Computed values

| Compound | Case | Functional | Remark | Result |
|---|---|---|---|---|
| (101) surface of α-cristobalite SiO₂ with 4.9 Q³ silanols/nm² | band of the symmetric Si-H stretch of SiH2 bonded to I and O (one mode per cell) at the reacting site after the step O-H* + SiH2I2 → O-SiH2I* + HI, 1.6 nm² cell | r2SCAN+rVV10 | the product may have lower forms | bond length averaged over the stretching bonds 1.472 angstrom; longitudinal Cartesian force constant between the bonded atoms 17.8 eV/Å² |
| H-covered Si(110) surface | band of the Si-H stretch of SiH bonded to Ge and two Si (one mode per cell) at the reacting site after the step H* + H* → H2(g) (at two bonded surface atoms (Ge-H and Ge-H)), 1.3 nm² cell | DFT-PBEsol | the product may have lower forms | bond length averaged over the stretching bonds 1.513 angstrom |